We ran DFT-r2SCAN on Ba2OSe (space group R-3m) and found that its magnetic moment is 0.0 μB per atom. We ran DFT-r2SCAN on uranyl metaborate (space group C2/c) and found that its magnetic moment is 0.0 μB per atom. We ran DFT-r2SCAN on Fe3Si2O6(OH)3 (space group P31m) (remark: the magnetic order is undecided) and found that its magnetic moment is 0.8 μB per atom. We ran r²SCAN+U on NaCr2O4 (space group Pnma) and found that its magnetic moment is 0.7 μB per atom. We ran DFT-r2SCAN on IrSi3P3 (space group Cmc21) and found that its magnetic moment is 0.0 μB per atom. When rock-salt scandium monophosphide is calculated with DFT-r2SCAN, the magnetic moment is 0.0 μB per atom. When NaZnPSe4 (space group I-4) is calculated with r²SCAN+rVV10, the magnetic moment is 0.0 μB per atom. We ran DFT-r2SCAN on potassium metatitanate (space group Cmc2_1) and found that its magnetic moment is 0.0 μB per atom. When Li2Yb8O9 (space group P-31m) is calculated with DFT-r2SCAN, the magnetic moment is 0.0 μB per atom. We ran DFT-r2SCAN on Ti3Ta2N6 (space group I-4m2) and found that its magnetic moment is 0.0 μB per atom. We ran DFT-PBE on CoWOF6 (space group Cmc2_1) and found that its magnetic moment is 0.0 μB per atom. We ran DFT-r2SCAN on Cu2Mn2GeTe4 (space group Fmm2) and found that its magnetic moment is 0.0 μB per atom. When NaBeN (space group Pnma) is calculated with r²SCAN+rVV10, the magnetic moment is 0.0 μB per atom. We ran r²SCAN+rVV10 on Cs2NaLuI6 (space group Fm-3m) and found that its magnetic moment is 0.0 μB per atom. We ran DFT-r2SCAN on RbLiSi2 (space group Fd-3m) and found that its magnetic moment is 0.0 μB per atom. When RbLaTiO4 (space group P4/nmm) is calculated with DFT-HSE06, the magnetic moment is 0.0 μB per atom. When LiPt2 (space group Fd-3m) is calculated with DFT-r2SCAN, the magnetic moment is 0.0 μB per atom. When SrLuCuTe3 (space group Cmcm) is calculated with DFT-PBE, the magnetic moment is 0.0 μB per atom. We ran DFT-r2SCAN on Hf4B2O (space group P-3m1) and found that its magnetic moment is 0.0 μB per atom. When Zn2MnGa2N5 (space group P1) is calculated with r²SCAN+rVV10, the magnetic moment is 0.0 μB per atom. When CsGa27Ge25Te26 (space group R3) is calculated with r²SCAN+rVV10, the magnetic moment is 0.0 μB per atom. We ran DFT-r2SCAN on LaTa2B2C (space group I4/mmm) and found that its magnetic moment is 0.0 μB per atom. When La2MgN (space group Cmcm) is calculated with DFT-r2SCAN, the magnetic moment is 0.0 μB per atom. We ran DFT-r2SCAN on CrWO3(OH)3 (space group R3) and found that its magnetic moment is 0.0 μB per atom.